First-principles data

With HSE06 hybrid DFT, we obtain for Mg2SnGe2O8 [C2/m, no. 12] a computed bandgap of 4.7 eV.